DFT results

Calculations on H2O adsorbed on the clean Re(0001) surface (coverage 0.95 per nm², intact) with rev-vdW-DF2 yield a shortest bond from adsorbate O to surface Re of 2.34 Å.